1. delafossite CuAlO2 [R-3m, No. 166], W replacing Cu (W_Cu), 1 in every 16 substituted: PBEsol (remark: doubtful: the cell isn't fully relaxed) net spin magnetic moment per cell 3 Bohr magnetons, largest on-site spin moment 1.149 Bohr magnetons
2. LaCuO3 [P21/c, No. 14], neutral vacancy on the La sublattice (V_La), periodic cell with 40 atoms: PBEsol+D3 net spin magnetic moment per cell 2.999 Bohr magnetons, largest on-site spin moment 0.516 Bohr magnetons
3. TiS3 [P21/m, No. 11], La replacing Ti (La_Ti), 1 in every 8 substituted: r2SCAN+D3(BJ) net spin magnetic moment per cell 1 Bohr magnetons, largest on-site spin moment 0.094 Bohr magnetons
4. WO3 [P-421m], Ru substituting for W, 1 in 8: WC (remark: doubtful) net spin magnetic moment per cell 0.445 Bohr magnetons, largest on-site spin moment 0.223 Bohr magnetons
5. Ca2VMnO7 [Cm, No. 8], neutral vacancy on the O sublattice (v_O) (site 2 of 5), periodic cell with 33 atoms: PBEsol+U net spin magnetic moment per cell 8 Bohr magnetons, largest on-site spin moment 2.863 Bohr magnetons
6. SrMg3SnN4 [Cm, No. 8], neutral vacancy on the Mg sublattice (V_Mg) (site 3 of 3), periodic cell with 27 atoms: mBJ net spin magnetic moment per cell 2 Bohr magnetons, largest on-site spin moment 0.559 Bohr magnetons
7. TlSnBr3 [R3c, No. 161], Hg replacing Tl (Hg_Tl), 1 in every 6 substituted: HSE06 (remark: doubtful) net spin magnetic moment per cell 0.500 Bohr magnetons, largest on-site spin moment 0.058 Bohr magnetons
8. VRu2Si [P4/mmm], Ta substituting for V, 1 in 8: HISS (remark: doubtful) net spin magnetic moment per cell 8.033 Bohr magnetons
9. Ba3MoO6 [P21/c, No. 14], Cs replacing Ba (Cs_Ba) (6-fold site), 1 in every 12 substituted: PBEsol net spin magnetic moment per cell 1 Bohr magnetons, largest on-site spin moment 0.278 Bohr magnetons
10. BaPdAg2In4 [R-3m, No. 166], Fe replacing Pd (Fe_Pd), 1 in every 4 substituted: BEEF-vdW (remark: doubtful) net spin magnetic moment per cell 2.224 Bohr magnetons
11. tetragonal LaVO4 [I41/amd, No. 141], Sr replacing vanadium (Sr_V), 1 in every 6 substituted: r2SCAN net spin magnetic moment per cell 3 Bohr magnetons, largest on-site spin moment 0.917 Bohr magnetons
12. La3MoO6 [R-3], neutral Cu interstitial, 40-atom cell: r2SCAN+D3(BJ) (remark: not the ground state) net spin magnetic moment per cell 11 Bohr magnetons, largest on-site spin moment 1.948 Bohr magnetons
13. Cu2SiS3 [Cmc21, No. 36], Zn replacing Cu (Zn_Cu), 1 in every 12 substituted: PBEsol (remark: doubtful) net spin magnetic moment per cell 0.445 Bohr magnetons, largest on-site spin moment 0.033 Bohr magnetons
14. Rb2TeN2 [C2/c, No. 15], Si replacing N (Si_N), 1 in every 12 substituted: SOGGA net spin magnetic moment per cell 1 Bohr magnetons, largest on-site spin moment 0.176 Bohr magnetons
15. Li2CoGeS4 [Pc, No. 7], As replacing S (As_S) (site 1 of 4), 1 in every 16 substituted: PBEsol net spin magnetic moment per cell 11 Bohr magnetons, largest on-site spin moment 2.108 Bohr magnetons
16. AgRhGeS4 [Imma, No. 74], neutral vacancy on the Ge sublattice (V_Ge), periodic cell with 28 atoms: PBEsol (remark: doubtful: the moment doesn't fit the electron count, so bands are partly filled on this k-mesh) net spin magnetic moment per cell 0.521 Bohr magnetons, largest on-site spin moment 0.079 Bohr magnetons
17. β-Li3PO4 [Pmn21], N substituting for O (site 3 of 3), 1 in 16: PBEsol net spin magnetic moment per cell 0.999 Bohr magnetons, largest on-site spin moment 0.518 Bohr magnetons
18. NiZn2O4 [Imma, No. 74], Cd replacing Zn (Cd_Zn) (6-fold site), 1 in every 8 substituted: r2SCAN (remark: doubtful) net spin magnetic moment per cell 0.628 Bohr magnetons
19. La3CoGaS7 [P63], neutral S vacancy (site 3 of 3), 24-atom cell: AM05 (remark: doubtful: the moment doesn't fit the electron count, so bands are partly filled on this k-mesh) net spin magnetic moment per cell 5.819 Bohr magnetons, largest on-site spin moment 2.203 Bohr magnetons
20. K2Na3AuO4 [C2/m], Ca substituting for K, 1 in 6: r2SCAN net spin magnetic moment per cell 1 Bohr magnetons, largest on-site spin moment 0.205 Bohr magnetons
21. Cd2SnO4 [Pbam, No. 55], Li replacing Cd (Li_Cd), 1 in every 8 substituted: r2SCAN+rVV10 net spin magnetic moment per cell 1 Bohr magnetons, largest on-site spin moment 0.184 Bohr magnetons
22. Bi2Pt2O7 pyrochlore, Cr replacing Pt (Cr_Pt), 1 in every 8 substituted: PBEsol+SOC (remark: doubtful: the moment doesn't fit the electron count, so bands are partly filled on this k-mesh) net spin magnetic moment per cell 2.208 Bohr magnetons, largest on-site spin moment 2.344 Bohr magnetons, max. abs. orbital moment on a single atom 0.027 Bohr magnetons
23. K6CuSi2O8 [P-1, No. 2], S replacing O (S_O) (site 3 of 4), 6.25% S-doped: PBEsol+U+D3(BJ) net spin magnetic moment per cell 2 Bohr magnetons, largest on-site spin moment 0.559 Bohr magnetons
24. RhCo3N [Pm-3m, No. 221], C replacing N (C_N), 1 in every 8 substituted: PBEsol (remark: doubtful) net spin magnetic moment per cell 45.74 Bohr magnetons